Calculated properties

| Compound | Space group | Case | Method | Remark | Result |
|---|---|---|---|---|---|
| W3TaSSe7 | Cm | neutral missing tungsten atom (v_W) (next to 2 S and 4 Se), 24-site supercell, all Δμ = 0 relative to the elemental phases | rev-vdW-DF2 | doubtful: it includes the strain energy of another functional's geometry | defect formation enthalpy ΔHf 4.56 eV |
| GeSi11 | P31m | neutral Si vacancy (site 4 of 5), 36-atom cell, Ge-rich | DFT (PBEsol) | - | defect formation enthalpy ΔHf 3.36 eV |
| V3Ba2O9 | P21 | tungsten atom occupying a vanadium lattice site (W_V) (site 2 of 3), 1/6 substitution | DFT (PBEsol) | - | substitution energy E_sub 1.18 eV |
| Ta3V3SiGe2 | P-62m | - | DFT (PBEsol) | - | formation enthalpy -0.47 eV per atom |